First-principles data

gaseous bis(acetylacetonato)palladium (Pd(acac)2), Pd atom (bonded to 4 O), free molecule
functional: RPBE ΔSCF on r2SCAN+rVV10 geometries
remark: its lab check passed, but lacked some of these elements; less sure for a transition metal in a compound
core-level Pd 3d5/2 binding-energy shift (relative to Pd bonded to 8 C in gaseous PdCp(allyl)): -0.09 eV